Compound; Symmetry; System; Theory; Result
Mo2MnB2; P4/mbm; (100) face, terminated by a half-occupied layer of Mn, with B beneath; r2SCAN meta-GGA; shift of the outer Mn atoms toward the vacuum, relative to the slab midplane 0.12 Å
SrSnS3; Pnma; (100) face, S-terminated, with Sr beneath; r2SCAN meta-GGA; shift of the outer S atoms toward the vacuum, relative to the slab midplane 0.04 Å
tetradymite-type Bi2Te2Se; R-3m; (0001) face, Te-terminated, with Bi beneath; r2SCAN+rVV10; shift of the outer Te atoms toward the vacuum, relative to the slab midplane -0.02 Å
2H-AgInO2; P63/mmc; (21-30) surface, ending in AgO2 over 2 In; r2SCAN meta-GGA; "shift of the outer Ag atoms toward the vacuum, relative to the slab midplane -0.22 Å; shift of the outer O atoms toward the vacuum, relative to the slab midplane 0.01 Å"
TaW; Cmmm; (110) face, terminated by a half-occupied layer of W, with Ta beneath; r2SCAN meta-GGA; shift of the outer W atoms toward the vacuum, relative to the slab midplane -0.31 Å
calcium monoaluminate; P21/m; (101) face, AlO-terminated, with AlO3 beneath; r2SCAN meta-GGA; "shift of the outer Al atoms toward the vacuum, relative to the slab midplane -0.15 Å; shift of the outer O atoms toward the vacuum, relative to the slab midplane 0.16 Å"
rubidium nickel trichloride; P63/mmc; (10-10) face, Rb-terminated, with Cl beneath; r2SCAN+U; shift of the outer Rb atoms toward the vacuum, relative to the slab midplane -0.29 Å
SrSeO3; Pnma; (010) surface, ending in O over SrSeO; r2SCAN meta-GGA; shift of the outer O atoms toward the vacuum, relative to the slab midplane -0.23 Å
CaGe4O9; C2; (100) face, O-terminated, with Ge (out of GeO), O (out of GeO) and O beneath; r2SCAN meta-GGA; shift of the outer O atoms toward the vacuum, relative to the slab midplane -0.73 Å
Ag6VF12; R-3; (0001) surface, ending in 3 F over 3 F and 3 Ag; r2SCAN meta-GGA; shift of the outer F atoms toward the vacuum, relative to the slab midplane -0.04 Å
SrIrSi2; Cmcm; (001) face, SrIrSi2-terminated, with SrIrSi2 beneath; r2SCAN meta-GGA; "shift of the outer Sr atoms toward the vacuum, relative to the slab midplane 0.18 Å; shift of the outer Ir atoms toward the vacuum, relative to the slab midplane -0.04 Å; shift of the outer Si atoms toward the vacuum, relative to the slab midplane -0.04 Å"
Sb2Se3; R-3c; (0001) surface, ending in Sb over 3 Se; r2SCAN+rVV10; shift of the outer Sb atoms toward the vacuum, relative to the slab midplane -0.48 Å
LaCo5P3; Cmcm; (130) face, terminated by P (out of Co2P), with a half-occupied layer of La, 2 Co, 2 Co (out of Co2P) and 2 P beneath; r2SCAN meta-GGA; shift of the outer P atoms toward the vacuum, relative to the slab midplane -0.09 Å
Zr6CON; P42nm; (100) face, terminated by 3 Zr, with CON beneath; r2SCAN meta-GGA; shift of the outer Zr atoms toward the vacuum, relative to the slab midplane -0.29 Å
ordered Mg0.125Zn0.875O; P3m1; (11-20) face, terminated by a half-occupied layer of Zn4O4, with MgZn3O4 beneath; r2SCAN meta-GGA; "shift of the outer O atoms toward the vacuum, relative to the slab midplane 0.01 Å; shift of the outer Zn atoms toward the vacuum, relative to the slab midplane -0.22 Å"
L12 VPt3; -; (110) face, terminated by a half-occupied layer of VPt, with 2 Pt beneath; r2SCAN meta-GGA; "shift of the outer V atoms toward the vacuum, relative to the slab midplane -0.21 Å; shift of the outer Pt atoms toward the vacuum, relative to the slab midplane -0.15 Å"
C6H4CuN5; P-1; (011) face, terminated by a half-occupied layer of H, with H beneath; r2SCAN+rVV10; shift of the outer H atoms toward the vacuum, relative to the slab midplane 0.05 Å
Fe(SO4)2; C2/m; (112) face, O-terminated, with O beneath; r2SCAN+rVV10; shift of the outer O atoms toward the vacuum, relative to the slab midplane 0.05 Å
Hf2NbC3; P-3m1; (10-11) surface, ending in half a plane of Nb over C; r2SCAN meta-GGA; shift of the outer Nb atoms toward the vacuum, relative to the slab midplane -0.20 Å
Al4SiO8; C2/m; (010) face, Al4SiO8-terminated, with Al4SiO8 beneath; r2SCAN meta-GGA; "shift of the outer Al atoms toward the vacuum, relative to the slab midplane -0.18 Å; shift of the outer Si atoms toward the vacuum, relative to the slab midplane -0.45 Å"
Sc2BiSe; R-3m; (10-14) surface, ending in Sc over BiSe; r2SCAN meta-GGA; shift of the outer Sc atoms toward the vacuum, relative to the slab midplane -0.24 Å
calcium wolframate; I41/amd; (110) face, terminated by 2 O, with CaW beneath; r2SCAN meta-GGA; shift of the outer O atoms toward the vacuum, relative to the slab midplane 0.02 Å
NbRh2; Cmmm; (010) face, terminated by a half-occupied layer of Rh, with Nb beneath; r2SCAN meta-GGA; shift of the outer Rh atoms toward the vacuum, relative to the slab midplane -0.27 Å
SmPtSn; Pnma; (100) face, Sm-terminated, with Sn beneath; r2SCAN meta-GGA; shift of the outer Sm atoms toward the vacuum, relative to the slab midplane -0.36 Å